r²SCAN gives Na2PbZn2S4 (sodium lead zinc sulfide) (#12) a formation energy of -1.0 eV per atom. HSE06+D3 gives InScCl6 (indium scandium chloride) (#5) a volume of 27 Å³ per atom. B3LYP gives InZnSbTe (#160) a theoretical band gap of 1.1 eV. r²SCAN predicts that Sc3FeSe6 (scandium iron selenide) (#148) has a density of 4.609 g/cm³, a mean distance to the nearest neighbour of 2.593 Å, a lattice constant a of 11.10 Å, a lattice constant c of 13.46 Å and a mean distance from the Se site to its 4 nearest neighbours of 2.685 Å. HLE17 predicts that NiAs-type MgTe (-0.5% [1-100] uniaxial strain) has a hole mass (harmonic mean over directions) of 0.398 m_e. r²SCAN gives antiperovskite Sr3GeO (#62) (at a pressure of 6 GPa) a median energy of the optical transitions of 2.554 eV. HSE gives Al7Sb5As2 (R3m) (at 4.5 GPa) a change in volume of -6.282 %. r²SCAN gives Ir8Ge (iridium germanide) (#139) ((110) plane strained biaxially by +3%) a lattice constant a of 8.137 Å, a lattice constant c of 4.006 Å, a density of 20.21 g/cm³, a mean distance to the nearest neighbour of 2.658 Å, a shortest distance from Ge to its first shell of neighbours of 2.664 Å and a longest distance from Ge to its first shell of neighbours of 2.914 Å. HSE predicts that In4Cu2AsPSe4 (#21) has a theoretical smallest direct gap of 0.643 eV. rVV10 predicts that C14H8S2 (#14) (remark: doubtful: two programs disagree under rVV10) has a mean electron effective mass of 2.26 electron masses. r²SCAN+rVV10 gives Ba2TaO4 (barium tantalum oxide) (#139) (+1.6% [001] uniaxial strain) a density of states within about 0.2 eV of the Fermi level of 0.308 states/eV per atom, an energy relative to the unstrained cell of 2.360 meV/atom and a uniaxial stress, positive in tension of 2.636 GPa. LAK predicts that PuRh3 (Pm-3m) (+3% biaxial strain in the (110) plane) has a density of states within about 0.2 eV of the Fermi level of 4.259 states/eV per atom and a mean Fermi velocity of 1.015 10⁵ m/s.